DFT results

Crystal & Symmetry & Method & Remark & Formation energy from the elements [eV per atom] \\
\hline
Ga$_6$BAs$_7$ & R3m & PET-MAD-S 1.6 (machine-learned potential) & - & -0.31 \\
Sr$_4$In$_6$O$_{12}$Te & I$\bar{4}$3m & DFT (r2SCAN) & - & -2.01 \\
Mo$_3$Ni & Pm$\bar{3}$n & TM & - & 0.06 \\
SrRhF$_6$ & R$\bar{3}$ & hybrid DFT (HSE06) & doubtful: it relaxed to a cell whose proportions differ from the given one's by over 8% & -2.61 \\
BaBiAs & P2$_1$/m & DFT (LDA) & doubtful: it includes the strain energy of another functional's geometry & -0.77 \\
Cu$_2$HgGeS$_3$Te & Cm & hybrid DFT (HSE06) & - & -0.33 \\
Ca4Ag & I4/m & DFT (r2SCAN) & - & -0.10 \\
HfZr$_2$O$_3$ & P$\bar{6}$2c & hybrid DFT (HSE06) & - & -2.74 \\
InGa$_2$As$_2$Sb & Cm & DFT (LDA) & - & -0.17 \\
MgCd$_2$ZnSe$_4$ & Pm & DFT (r2SCAN) & - & -0.94 \\
InAlGa₂Sb₃As & Pm, #6 & hybrid DFT (HSE06) & doubtful: it includes the strain energy of another functional's geometry & -0.24 \\
Si$_3$C & Imm2 & DFT (r2SCAN) & - & 0.45 \\
Al$_4$P$_3$As & R$\bar{3}$m & DFT (PBEsol) & - & -0.34 \\
K$_2$SrZn$_2$S$_4$ & C2/m & DFT (r2SCAN) & - & -1.46 \\
NbRh & P2/m & PET-OMat-S (machine-learned potential) & - & -0.38 \\
Sn$_3$Ge$_4$S$_3$Se$_4$ & R3m & BEEF-vdW & doubtful: it relaxed to a cell whose proportions differ from the given one's by over 8% & -0.33 \\